Computed values

AlH(CH3)Cl on Al-terminated γ-TiAl(110) by rev-vdW-DF2 → shortest bond from adsorbate Al to surface Al 2.66 Å, shortest bond from adsorbate Al to surface Ti 2.82 Å, shortest bond from adsorbate Cl to surface Al 2.37 Å, shortest bond from adsorbate H to surface Al 1.74 Å, Al-C bond length within the adsorbate 1.98 Å, C-H bond length within the adsorbate 1.10 Å
surface reaction CCHCHCHCHCC(ads) + O(ads) → CCCHCHCHCC(ads) + OH(ads) on Mo(110) by harmonic transition-state theory on rev-vdW-DF2 (remark: this method missed its lab check on barriers) → log10 of the forward rate constant in s⁻¹ (200 °C, per site at unit coverages) -6.7, log10 of the forward rate constant in s⁻¹ (300 °C, per site at unit coverages) -3.2, log10 of the forward rate constant in s⁻¹ (400 °C, per site at unit coverages) -0.7, log10 of the backward rate constant in s⁻¹ (300 °C, per site at unit coverages) 4.3
rutile TiO2 (space group P42/mnm), interstitial H, charge 0, spin 1/2, about C1 symmetry, nucleus: Ti with 6 O at 1.88 to 2.02 Å, 2.83 Å from the atom with the most spin by DFT-HSE06 (remark: not checked against measurements) → quadrupole coupling eQVzz/h of ⁴⁷Ti 21.4 MHz, field-gradient asymmetry η 0.06
gaseous Hf(NCO)4, name: tetrakis(isocyanato)hafnium by ωB97M-V//ωB97X-D3(BJ) → Hf 5d share of the extra electron's orbital in the relaxed anion 62 %, Hf 6s share of the extra electron's orbital in the relaxed anion 22 %, C 2p share of the extra electron's orbital in the relaxed anion 5 %, share of the extra electron's orbital in the relaxed anion that lies outside the free atoms' occupied shells 6 %, root-mean-square radius of the extra electron's orbital in the relaxed anion 1.9 Å
4H-silicon carbide, beryllium diffusing interstitially, path: the lowest for long-range travel within one plane, charge +2 by DFT-r2SCAN (remark: not checked against measurements) → migration barrier at a hydrostatic volume change of -1.5% 1.991 eV, migration barrier at a hydrostatic volume change of +1.5% 1.879 eV, migration barrier at -2% biaxial strain in the (001) plane 1.989 eV, migration barrier at +2% biaxial strain in the (001) plane 1.904 eV, migration barrier at -1% strain under uniaxial stress along [100] in the most favourable orientation 1.938 eV, migration barrier at +1% strain under uniaxial stress along [100] in the most favourable orientation 1.917 eV
gas-phase electron-impact dissociative ionization e + SiCl3(OCH2CF3) → SiCl3⁺ + OCH2CF3 + 2e by PBE0-D3(BJ)//ωB97X-D3(BJ) (remark: not checked against measurements) → thermochemical threshold energy at 0 K 12.66 eV
a regular Si-O bond near the interface of Al2O3 on Si(001), 0.0 Å into the Si from interface 1, the upper (001) face of Si against Al2O3, total charge 0, reaction: Si-O + H2 → Si-H + H-O by HSE06 + transition-state theory with a kT/h prefactor (remark: one path at one site in one model; not checked against measurements) → log10 of the zero-point-corrected forward rate per second (at 125 °C) -17.8, log10 of the zero-point-corrected forward rate per second (at 400 °C) -5.0, log10 of the zero-point-corrected reverse rate per second (at 125 °C) 6.2, log10 of the zero-point-corrected reverse rate per second (at 400 °C) 9.2
amorphous Si3N4 surface with 4.3 NH2 nm⁻² and 4.3 NH nm⁻², reaction N-H* + Si(nBu)(OH)3 → N-Si(nBu)(OH)2* + H2O (Si(nBu)(OH)3 = butyltrihydroxysilane), 10 Pa gas pressure, 1.16 nm² cell by transition-state theory on optB88-vdW//r2SCAN+rVV10 (remark: r2SCAN+rVV10 missed its lab check on sticking probabilities; its edge-sharing tetrahedra may be unusually reactive; one patch of a glass that a learned potential made; the slab has a lower form; with estimated vibrations) → log10 of the net rate per site in s⁻¹, ignoring competing reactions (150 °C) -6.3, log10 of the net rate per site in s⁻¹, ignoring competing reactions (250 °C) -4.7, log10 of the net rate per site in s⁻¹, ignoring competing reactions (350 °C) -4.5, log10 of the net rate per site in s⁻¹, ignoring competing reactions (450 °C) -4.4
adsorbate-free CoSi2(111) cut to expose an intact Si-Co-Si sandwich layer, C atom (bonded to 2 H, C and S) of intact adsorbed EtSH, surface coverage 0.91 nm⁻² by PBEsol ΔSCF on r2SCAN+rVV10 geometries (remark: not checked against measurements) → core-level C 1s binding-energy shift (relative to C bonded to 2 H, C and S in gaseous EtSH, after adding the adsorbate-free surface's work function) -1.49 eV
SiOCH, modeled as methylated amorphous SiO2 with 2.8 Si-CH3 and 1.4 OH per nm², reaction C3H9Si* + H2 → C3H10Si + H* at a full inhibitor layer of (diethylamino)trimethylsilane (bound by SiMe3(NEt2) + H* → SiC3H9* + C4H11N; 0.7 per nm²), in-plane cell area 1.45 nm² by optB88-vdW//r2SCAN+rVV10 (remark: r2SCAN+rVV10 missed its lab check on layers' densities and losses; one patch of a glass that a learned potential made; the slab may have a lower form) → activation barrier (from the adsorbed state) 2.64 eV, transition-state energy (relative to the separated reactants) 2.52 eV, reaction energy (from the separated reactants to the adsorbed products) 0.87 eV, reaction energy (from the separated reactants to the separated products) 1.49 eV, desorption energy of the gaseous product 0.62 eV
Pca2₁ Hf0.5Zr0.5O2 with 12.5% Cr on cation sites, compensated by vacancies on 3.12% of O sites, fully relaxed, single Hf14Zr14Cr4O62 SQS by DFT-r2SCAN (remark: not checked against measurements) → calculated band gap (counting any defect levels) 2.17 eV
reaction 31 NiCp2(g) + 6 Si2Cl6(g) + 49 H2(g) → Ni31Si12(s) + 62 CpH(g) + 36 HCl(g) by ωB97M(2) with measured sublimation enthalpies and rev-vdW-DF2's formation energy of the solid (remark: the same calculation in ωB97M-V missed its lab check) → reaction enthalpy at 298 K 9.87 eV
amorphous ternary oxide containing indium and gallium in a mole ratio of 1 to 2, O atom (bonded to 2 In and 2 Ga; 2.97 Å from the defect) at an O vacancy holding one H (charge +1; as H on metal; the missing O was bonded to 1 In and 3 Ga; nearest metals Ga at 2.1 Å, Ga at 2.1 Å, In at 2.2 Å, Ga at 2.4 Å and Ga at 3.2 Å) by LAK on r2SCAN geometries (remark: such values missed their lab check; a learned potential made the glass) → quadrupole coupling C_Q of ¹⁷O 3.58 MHz
O vacancy near the interface of amorphous HfO2 on single-layer MoS2, within amorphous HfO2 at 1.1 Å from interface 1, bonded neighbors of site: 2 Hf, E_F − E_V(monolayer MoS2) = 0, vs. molecular O2 by r2SCAN+rVV10 (remark: one site in one model; the defect moves or rebonds away from this site; a lower structure may be missing; not checked against measurements) → formation energy (charge +2) 0.07 eV
one Au atom on free-standing monolayer 1H-WS2 with a vacancy of one W and three of its S neighbours (cut from the upper face) by RPBE on r2SCAN+rVV10 geometries (remark: not checked against measurements; from below, a trap on the path costs more to leave; leaving the opening costs more) → barrier to pass through the sheet from where it lands (from above) 0.42 eV, barrier to pass through the sheet from where it lands (from below) 0.32 eV
first intermediate in the aqueous cleavage of the Si-N bond of Si(NH2)3-NHCH3 (a cluster model of SiCN) by acid hydrolysis with H3O⁺, 3 further explicit waters, etchant at 1 mol/L, associative path; at this point: adduct by ωB97M-V/SMD//B3LYP-D4 → Si-N Wiberg bond order (bond to the leaving group) 0.45, intrinsic atomic orbital charge on the central Si 1.71 e, intrinsic atomic orbital charge on the leaving N -0.62 e, Si-O Wiberg bond order (new bond) 0.38